Simulation summary

MnCoCuAl [F-43m] by RPA@PBEsol (remark: doubtful: it includes the strain energy of another functional's geometry) → energy of mixing ΔE_mix (reference states: MnCo2Al and MnCu2Al, both in space group Fm-3m) 77.52 meV/atom